Calculated properties

[DFT (PBE)] Bi2SbAsSe3Te3, isolated sheet, both in-plane lattice constants changed by -1% (remark: doubtful): ionization potential = 5.4 eV
[r2SCAN meta-GGA] zirconium tin sulfide ZrSnS4, isolated sheet: ionization potential = 6.9 eV
[PBEsol+D3(BJ)] gallium selenide GaSe, isolated sheet, in the unit cell of GaS: ionization potential = 5.6 eV
[r2SCAN meta-GGA] MgAu2SiS4, sheet: ionization potential = 5.6 eV